Calculated properties

Compound; Space group; Functional; Result
LiTaWN4; Pmn21; DFT (r2SCAN); net magnetization 0.0 Bohr magnetons per atom
Sr3Co2O6; C2/m; r²SCAN+U; "modulus of elasticity in shear 56 GPa; elastic modulus 145 GPa"
NdRu2O5; Cmcm; DFT (r2SCAN); V/N 12 Å³/atom
Be3In2O4; P-421m; DFT (r2SCAN); E_f -2.3 eV per atom
Cr7N; P4/nmm; DFT (r2SCAN); "maximum atomic magnetic moment μ_max 2.53 μ_B; spontaneous magnetization 0.00 T; absolute value of the spin polarization at EF 0.00 %"
LiAg2F6; P321; DFT (r2SCAN); computed band gap Eg 0.2 eV
Ta7Ir6Cu; P4/mmm; DFT (r2SCAN); B0 274 GPa
La2CoTiS5; Cmc21; r²SCAN+rVV10; E_f -1.9 eV per atom